Computed values

compound & space group & system & functional & remark & result \\
\hline
C1 N5 Nb1 Ti5 & P3m1, No. 156 & neutral N$_{C}$ defect, calculated in a cell of 48 atoms & HSE06 hybrid DFT & - & density of states within about 0.4 eV of the Fermi level 0.301 states/eV per atom \\
Hf1 N3 Y2 & I4/mmm, No. 139 & La$_{Y}$ defect, substituted fraction x = 1/10 & r2SCAN-L & - & density of states within about 0.4 eV of the Fermi level 0.191 states/eV per atom \\
Sc3Hf2N4 & C2/m & - & GGA-PBEsol & - & density of states within about 0.4 eV of the Fermi level 0.307 states/eV per atom \\
C2 Nb4 Sn1 Zn1 & P-6m2, No. 187 & Cd$_{Zn}$ defect, substituted fraction x = 1/4 & r2SCAN meta-GGA & - & density of states within about 0.4 eV of the Fermi level 0.472 states/eV per atom \\
Au4 Cu1 Si3 Sr2 & P-4m2, No. 115 & Ni$_{Au}$ defect (site 2 of 3), substituted fraction x = 1/12 & r2SCAN meta-GGA & - & density of states within about 0.4 eV of the Fermi level 0.349 states/eV per atom \\
Al1 Pt9 Ta2 & P4/mmm, No. 123 & Nb$_{Ta}$ defect, substituted fraction x = 1/4 & WC & - & density of states within about 0.4 eV of the Fermi level 0.663 states/eV per atom \\
C1 Cr1 Re1 Sc2 Si2 & P1, No. 1 & - & HSEsol & - & density of states within about 0.4 eV of the Fermi level 0.389 states/eV per atom \\
HfRuRhIn & F-43m & - & TM & - & density of states within about 0.4 eV of the Fermi level 0.190 states/eV per atom \\
Ba2 Ge4 In1 Pb1 Pt2 & P4mm, No. 99 & - & rev-vdW-DF2 & - & density of states within about 0.4 eV of the Fermi level 0.362 states/eV per atom \\
Fe2 N1 Ni1 Zn1 & P4/mmm, No. 123 & - & GGA-PBEsol & - & density of states within about 0.4 eV of the Fermi level 0.816 states/eV per atom; spin polarisation near the Fermi level -26.13 %; largest spin moment on one atom 1.705 μB \\
Al8 Ca1 Y3 & R3m, No. 160 & Ni$_{Al}$ defect (site 3 of 4), substituted fraction x = 1/32 & HSE06 hybrid DFT & - & density of states within about 0.4 eV of the Fermi level 0.462 states/eV per atom \\
Sc4IrBi2 & I4/mcm & - & HSE12 & - & density of states within about 0.4 eV of the Fermi level 0.481 states/eV per atom \\
C1 N1 O2 Sc4 & I4/mmm, No. 139 & neutral V$_{O}$ defect, calculated in a cell of 40 atoms & r2SCAN-L & - & density of states within about 0.4 eV of the Fermi level 0.220 states/eV per atom \\
Mo1 S4 V1 & - & neutral v$_{S}$ defect (next to 2 Mo and 1 V) in a sheet, calculated in a cell of 36 atoms & HSE06 hybrid DFT & - & density of states within about 0.4 eV of the Fermi level 0.268 states/eV per atom \\
Pd5Al3 & Pbam & Ni substituting for Al (8-fold site), 1 in 12 & GGA-PBEsol & - & density of states within about 0.4 eV of the Fermi level 0.282 states/eV per atom \\
La2Cu2GeSn & P-6m2 & neutral La vacancy, 24-atom cell & HSE06 hybrid DFT & doubtful & density of states within about 0.4 eV of the Fermi level 0.403 states/eV per atom \\